First-principles data

We ran DFT-r2SCAN on the (331) surface of half-Heusler HfPtGe (F-43m) (remark: may be polar) and found that its surface energy is 2.14 J/m2. We ran DFT-r2SCAN on Ni$_3$GeO$_8$ (11-23) (R-3m, no. 166) (spin polarisation off) and found that its surface energy is 1.59 J/m2. When the (110) surface of Y2MnO5 (C2/m) is calculated with DFT-r2SCAN, the surface energy is 1.40 J/m2. When AlB2-type titanium diboride (0001) is calculated with DFT-r2SCAN, the surface energy is 4.42 J/m2. When Be$_5$Si$_3$ (061) (Cmcm, no. 63) is calculated with DFT-r2SCAN, the surface energy is 0.53 J/m2. We ran r2SCAN+rVV10 on SnCs$_2$Te$_4$ (010) (C2, no. 5) (remark: may be polar) and found that its surface energy is 0.32 J/m2. When the (10-10) surface of TiV2O3 (P-3m1) is calculated with DFT-r2SCAN, the surface energy is 1.36 J/m2. We ran DFT-r2SCAN on Cs$_5$TlSc$_2$B$_4$O$_{12}$ (102) (P-1, no. 2) and found that its surface energy is 0.27 J/m2. We ran DFT-r2SCAN on the (100) surface of TlPbZrTaO6 (Aem2) and found that its surface energy is 0.89 J/m2. We ran r2SCAN+U on FeLaGe$_2$O$_7$ (100) (P2$_1$/c, no. 14) and found that its surface energy is 0.91 J/m2. We ran r2SCAN+rVV10 on Tl$_3$AsS$_3$ (31-42) (R3m, no. 160) and found that its surface energy is 0.35 J/m2. When GeB$_2$As$_4$O$_{11}$ (301) (C2, no. 5) is calculated with DFT-r2SCAN (remark: perhaps lowered by a distortion), the surface energy is 0.39 J/m2. When ZnTlCsSiTe$_4$ (061) (C2/c, no. 15) is calculated with DFT-r2SCAN (remark: perhaps lowered by a distortion), the surface energy is 0.09 J/m2. When PdNi$_3$Tl$_4$O$_{14}$ (01-12) (R-3m, no. 166) (spin polarisation off) is calculated with r2SCAN+U, the surface energy is 1.80 J/m2. When the (331) surface of HfZrOs2 (Fm-3m) is calculated with DFT-r2SCAN, the surface energy is 2.89 J/m2. We ran DFT-r2SCAN on the (11-1) surface plane of hafnium tungstate (HfW$_2$O$_8$) (P2, no. 3) and found that its surface energy is 0.70 J/m2. When BF$_{15}$C$_2$Se (001) (P1, no. 1) is calculated with r2SCAN+D4, the surface energy is 0.08 J/m2. When Sr$_{14}$Ge$_{11}$N$_6$ (001) (Pmmn, no. 59) is calculated with r2SCAN+rVV10, the surface energy is 0.83 J/m2. When W$_5$B$_2$C$_4$ (20-23) (P6$_3$/mmc, no. 194) is calculated with DFT-r2SCAN, the surface energy is 3.92 J/m2. We ran DFT-r2SCAN on PtLa$_4$CTe$_2$ (01-18) (R-3m, no. 166) and found that its surface energy is 0.49 J/m2. When the (100) surface of Zn2GeSiAs4 (Pc) is calculated with DFT-r2SCAN, the surface energy is 0.63 J/m2. When the (101̄1) face of Dy₂PbN (P6₃/mmc, hexagonal) is calculated with DFT-r2SCAN, the surface energy is 1.16 J/m2. When BaNaBr$_3$ (001) (Pnma, no. 62) (alternative termination) is calculated with DFT-r2SCAN, the surface energy is 0.23 J/m2. When the (111) surface of Cu2ZnGaAlSe5 (P1) is calculated with DFT-r2SCAN, the surface energy is 0.45 J/m2.